DFT results

hybrid DFT (HSE06) gives As on Zn's site in wurtzite ZnO (P63mc) (charge +2, spin 1/2, about C3v symmetry, nucleus: Zn with 4 O at 1.94 to 2.16 Å, 3.35 Å from the atom with the most spin, mean of 3 alike) (remark: this charge is never the stable one) a C$_Q$(⁶⁷Zn) of 28.6 MHz, a quadrupolar asymmetry parameter η$_Q$ of 0.12, a Voronoi spin population of the atom of 0.003 electrons and a p-projected spin magnetization within the atom's PAW sphere of 0.001 electrons.
r²SCAN on HSE06 geometries gives Li on Zn's site next to interstitial H in InGaZnO4 (P2/m) (Ga and Zn ordered in rows, charge +1, spin 1/2, about C1 symmetry, nucleus: Zn with 4 O at 1.93 to 1.98 Å, 2.53 Å from the atom with the most spin) a C$_Q$(⁶⁷Zn) of -6.61 MHz and a Voronoi spin population of the atom of 0.020 electrons.